Computed values

clean (111) surface of palladium, Cl atom (in ClSi; bonded to Si) of reacted Si2Cl6 (split into Cl3Si (on Pd), 2 × Cl (on Pd) and ClSi (on Pd)), adsorption density 0.95 nm⁻² by PBEsol ΔSCF on r2SCAN+rVV10 geometries (remark: its lab check passed, but had no case like this; other products may be lower) -> binding energy of the Cl 2p3/2 photoemission line (zero at the Fermi level, calibrated using one measured line) 199.08 eV
(111) face of germanium with one hydrogen atom chemisorbed on each outermost atom, band of the umbrella of CH3 bonded to N (mixed with the antisymmetric deformation of CH3 bonded to N; 6 modes per cell) at the reacting site after the step Ge-H* + Hf(NMe2)4 → Ge-Hf(NMe2)3* + HNMe2, slab model with a cell area of 1.2 nm² by PBEsol (remark: not checked against measurements; the product may have lower forms) -> absolute IR intensity A per cell (E-field perpendicular to the surface) 8.1 km/mol
bare GaSb(110), etch step SF4(g) → F (on 1 Ga) + SF3 (on 1 Sb) (SF4 breaking its S-F bond), 1.58 nm² cell by r2SCAN+rVV10 -> change in outward dipole moment per cell from the initial surface to the adsorbed products -0.09 e Å
monoclinic HfO2(001) sandwiched between Ti3AlC(001) electrodes, C atom (bonded to 6 Ti at 2.03 to 2.16 Å; 4.1 Å from the defect's centre; 2.0 Å into the electrode from the electrode's outer plane) at N on C's site (2.1 Å into the electrode from the electrode's outer plane) in a stack by r2SCAN (remark: one small model of the interface; the stack's own moments are left out) -> ground-state net Bader charge on the carbon atom -2.30 e